Simulation summary

[GGA-PBEsol] AlGa4InSb6 [P2, monoclinic], neutral vacant antimony site (VSb) (next to 4 Ga), 24-atom host supercell, chemical potentials taken from the elemental phases (remark: doubtful): formation energy = 2.4 eV